First-principles data

PBEsol run on orthorhombic Al6Rh2Co3Pt (Amm2, #38) finished: average bond length from Rh to its 8 closest atoms = 2.530 Å